CsAuI6 (space group P-1, triclinic) by r2SCAN+rVV10 → electron effective mass 1.20 m_e
Co2NpBr8 (space group C2/m, monoclinic) by r2SCAN+U+rVV10 → electron effective mass 19.00 m_e
ScVO2(SeO3)2 (space group P21/c) by r²SCAN → electron effective mass 19.00 m_e
C12H30IN6NaO6 (space group R-3) by r2SCAN+rVV10 → electron effective mass 0.66 m_e